Calculations on In1 N3 Sc2 (space group C2/m) with DFT (PBEsol) yield a calculated band gap E_g of 1.1 eV.

Calculations on a sheet of ScSbTe3 with r2SCAN meta-GGA yield a calculated band gap E_g of 1.2 eV.

Calculations on P1 Sn2 (space group I4₁/amd) with PBE+D3(BJ) yield a calculated band gap E_g of 0.0 eV.

With DFT (PBE), we obtain for Ga1 In4 P5 (space group Imm2) (uniaxial [001] strain of +3%, laterally clamped) a calculated band gap E_g of 0.3 eV. Experimentally, unstrained Ga0.2In0.8P (alloy, F-43m) has a band gap of 1.54 eV (single crystal, 300 K, direct, absorption).